Simulation summary

Formula, Symmetry, System, Theory, Remark, Result
tetragonal Al₃Ru, P4₂/mnm, -, HSE, -, calculated band gap Eg 0.5 eV
YTa3N6, P21/m, "As substituting for N (site 6 of 6), 1 in 24", HSE, "doubtful: the cells may differ in a second way, such as a distortion that only some of them made, so their differences needn't come from the stated change", calculated largest eigenvalue gap in the neighborhood of the Fermi level 1.242 eV; calculated energy of the lowest unoccupied state relative to the highest occupied state 1.242 eV